Simulation summary

Within PBEsol, wurtzite magnesium telluride (-1% uniaxial strain along [11-20]) (remark: without LO-TO splitting) is found to have an ω_max(Γ) of 262 1/cm.